First-principles data

r2SCAN gives an O atom (bonded to 2 In, 1 Ga and 1 Zn; 2.82 Å from the defect) at an O vacancy holding two H (charge 0; as two H on metals; the missing O was bonded to 2 In and 1 Zn; nearest metals In at 2.0 Å, In at 2.4 Å, Zn at 3.2 Å, Ga at 3.3 Å and Ga at 3.6 Å) in a-InGaZnO$_{4}$ (remark: not checked against measurements; a learned potential made the glass; with the core hole its sign may differ) an O 1s binding energy shift in the initial-state approximation, relative to the O mean in the pristine film of -0.08 eV and an O 1s BE shift (initial state only, same atom, defective minus pristine) of -0.05 eV.